As measured, Ni (Fm-3m) has a saturation moment per atom of 0.604 μB (extrapolated to 0 K). r²SCAN+SOC gives hcp Ni in P63/mmc a total magnetic moment per atom of 0.72 μB per atom.